Computed values

Sn<sub>2</sub>CGe (R3m, no. 160), (10-10) biaxial strain, ε = -0.5% by LDA → DOS within ~0.2 eV of E<sub>F</sub> 0.164 states/eV per atom, mean carrier speed at the Fermi energy 4.348 10⁵ m/s, energy relative to the unstrained structure 0.456 meV per atom, average in-plane normal stress (+ tensile, − compressive) -0.711 GPa
YAlN<sub>2</sub> (P-4m2, no. 115) by MACE-MPA-0+D3(BJ) (machine-learned potential) → K<sub>0</sub> 133 GPa
Zr<sub>2</sub>TiWSi<sub>4</sub> (Pmm2, no. 25) by LDA → DOS within ~0.2 eV of E<sub>F</sub> 0.442 states/eV per atom
Sr2ScTaO6 (P4/mmm) by PBEsol → calculated band gap 1.3 eV